Computed values

When the (10-10) surface of NiAs-type ScTe (P63/mmc) (14.0 Å film) is calculated with MACE-MPA-0 (machine-learned potential), the surface energy γ is 0.57 J/m2. We ran DFT (PBEsol) on barium orthostannate(0 0 1) surface (I4/mmm) (thickness t = 6.7 Å) (remark: doubtful: it includes the strain energy of another functional's geometry) and found that its surface energy γ is 0.55 J/m2. When cubic rubidium borohydride(0 0 1) surface (F$\bar{4}$3m) (thickness t = 13.9 Å) is calculated with DFT (PBE), the surface energy γ is 0.09 J/m2. We ran DFT (PBE) on ordered Mg$_{0.25}$Zn$_{0.75}$O(0 1 0) surface (Cm) (thickness t = 8.2 Å) and found that its surface energy γ is 1.00 J/m2.